Computed values

compound & space group & case & method & result \\
\hline
SrTa$_{2}$S$_{6}$ & P$\bar{3}$1m, #162 & - & r2SCAN & theoretical density 4.750 g/cm3; mean nearest-neighbour distance 2.502 Å; lattice parameter along the a axis 6.336 Å; length of lattice vector c 6.453 Å; mean nearest-neighbour (NN) distance of sulfur for a coordination number of 2 2.439 Å \\
PbGe & Imm2, #44 & - & r2SCAN & theoretical density 7.330 g/cm3; mean nearest-neighbour distance 2.618 Å; lattice parameter along the a axis 4.479 Å; b lattice parameter 14.59 Å; length of lattice vector c 7.759 Å; mean Pb-site bond distance (CN = 4) 2.830 Å \\
InAl4N5 & I-4 & - & r2SCAN & theoretical density 4.307 g/cm3; mean nearest-neighbour distance 1.917 Å; lattice parameter along the a axis 7.082 Å; length of lattice vector c 4.501 Å; mean N-site bond distance (CN = 4) 1.948 Å \\
Cs$_{3}$Nb$_{2}$BiO$_{9}$ & P$\bar{3}$m1, #164 & - & HSE06 & theoretical density 7.256 g/cm3; mean nearest-neighbour distance 2.213 Å; lattice parameter along the a axis 5.870 Å; length of lattice vector c 7.190 Å; mean Cs-site bond distance (CN = 12) 2.936 Å \\
Y$_{2}$ZnIn & Fm$\bar{3}$m, #225 & +1.5% biaxial strain in the (110) plane & r2SCAN & theoretical density 5.887 g/cm3; mean nearest-neighbour distance 3.174 Å; shortest Y nearest-neighbour distance 3.171 Å; distance from Y to its farthest first-shell neighbor 3.231 Å; strain along the (110) plane normal -0.868 % \\
InNbO4 & I-4m2 & - & HSE06 & theoretical density 5.441 g/cm3; mean nearest-neighbour distance 1.996 Å; lattice parameter along the a axis 3.865 Å; length of lattice vector c 11.10 Å; mean In-site bond distance (CN = 6) 2.198 Å \\
ordered Ga$_{0.75}$Al$_{0.25}$P$_{0.75}$Sb$_{0.25}$ & R3m, #160 & - & r2SCAN & theoretical density 4.182 g/cm3; mean nearest-neighbour distance 2.394 Å; lattice parameter along the a axis 3.978 Å; length of lattice vector c 39.19 Å; mean Sb-site bond distance (CN = 4) 2.570 Å \\
ordered Zn$_{2}$Sn$_{0.75}$Ge$_{0.25}$O$_{4}$ & Cm, #8 & - & HSE06 & theoretical density 6.261 g/cm3; mean nearest-neighbour distance 1.960 Å; lattice parameter along the a axis 15.01 Å; b lattice parameter 6.034 Å; length of lattice vector c 8.649 Å; angle β between the conventional lattice vectors a and c 125.1 deg \\
Te2SeSO8 & Cm & - & HSE06 & theoretical density 4.329 g/cm3; mean nearest-neighbour distance 1.704 Å; lattice parameter along the a axis 13.20 Å; b lattice parameter 6.653 Å; angle β between the conventional lattice vectors a and c 108.4 deg; mean nearest-neighbour (NN) distance of sulfur for a coordination number of 3 1.541 Å \\
TiIr$_{7}$ & Fm$\bar{3}$m, #225 & +1% biaxial strain in the (001) plane & r2SCAN & theoretical density 20.09 g/cm3; mean nearest-neighbour distance 2.722 Å; shortest Ir nearest-neighbour distance 2.722 Å; distance from Ir to its farthest first-shell neighbor 2.747 Å; strain along the (001) plane normal -0.809 % \\
CuScBiCrO$_{6}$ & Cm, #8 & - & r2SCAN & theoretical density 6.763 g/cm3; mean nearest-neighbour distance 1.945 Å; lattice parameter along the a axis 9.782 Å; b lattice parameter 5.278 Å; mean nearest-neighbour (NN) distance of bismuth for a coordination number of 5 2.298 Å; mean nearest-neighbour (NN) distance of scandium for a coordination number of 5 2.125 Å \\
Ag$_{2}$CdZrSe$_{2}$Te$_{2}$ & Fmm2, #42 & - & r2SCAN & theoretical density 5.602 g/cm3; mean nearest-neighbour distance 2.651 Å; lattice parameter along the a axis 8.815 Å; b lattice parameter 8.973 Å; length of lattice vector c 12.48 Å; mean Zr-site bond distance (CN = 4) 2.659 Å \\